Simulation summary

PBEsol gives As7B6In (No. 146) a min. optical phonon freq. at Γ (imag. as negative) of 108.7 cm^-1, an average electronic part of the relative permittivity of 11.53, a directionally averaged long-wavelength refractive index of 3.395 and a birefringence Δn (n_e − n_o) of 0.007.

rigid-ion Morse (force field) predicts that Ba3SnO5 (barium tin oxide) (No. 215) has a min. optical phonon freq. at Γ (imag. as negative) of 56.92 cm^-1.